When a Zn atom (bonded to 5 O; 3.44 Å from the defect) at an O vacancy holding one H (charge -1; as H on metal; the missing O was bonded to 1 In, 1 Ga and 2 Zn; nearest metals Zn at 1.6 Å, In at 1.6 Å, Zn at 2.1 Å, Zn at 2.4 Å and Ga at 2.9 Å) in amorphous In-Ga-Zn-O (In:Ga:Zn = 1:1:4) is calculated with r2SCAN (remark: such values missed their lab check; a learned potential made the glass; it may ionize in a larger cell; metals trap two of the electrons, and in HSE06 such forms are almost never as stable as charge +1; the sign means little, as η is near 1), the quadrupole coupling C_Q of ⁶⁷Zn is 22.3 MHz and the field-gradient asymmetry η is 0.92. When a Zn atom (bonded to 5 O; 2.86 Å from the defect) at an O vacancy holding two H (charge 0; as two H on metals; the missing O was bonded to 2 In and 2 Zn; nearest metals Zn at 1.8 Å, In at 2.2 Å, In at 2.4 Å, Zn at 3.0 Å and Ga at 3.4 Å) in amorphous In-Ga-Zn oxide (In:Ga:Zn = 1:1:2) is calculated with HSE06 on r2SCAN geometries (remark: such values missed their lab check; a learned potential made the glass), the quadrupole coupling C_Q of ⁶⁷Zn is 19.8 MHz. We ran HSE06 on r2SCAN geometries on a Zn atom (bonded to 4 O; 3.86 Å from the defect) at an O vacancy (charge +2; the missing O was bonded to 3 In and 1 Zn; nearest metals In at 2.4 Å, In at 2.5 Å, Zn at 2.7 Å, In at 2.9 Å and Zn at 3.1 Å) in amorphous In-Ga-Zn-O (In:Ga:Zn = 5:1:6) (remark: such values missed their lab check; a learned potential made the glass) and found that its quadrupole coupling C_Q of ⁶⁷Zn is -13.4 MHz. We ran r2SCAN on a Zn atom (bonded to 4 O; 3.07 Å from the defect) at interstitial H (charge -1; as a hydroxyl; nearest metals Ga at 2.4 Å, Ga at 2.4 Å, Zn at 2.6 Å, Zn at 3.1 Å and Zn at 3.1 Å) in am-InGaZnO<sub>4</sub> (remark: such values missed their lab check; a learned potential made the glass; metals trap two of the electrons, and in HSE06 such forms are almost never as stable as charge +1; includes a lasting rearrangement of the glass) and found that its quadrupole coupling C_Q of ⁶⁷Zn is 33.2 MHz and its field-gradient asymmetry η is 0.75.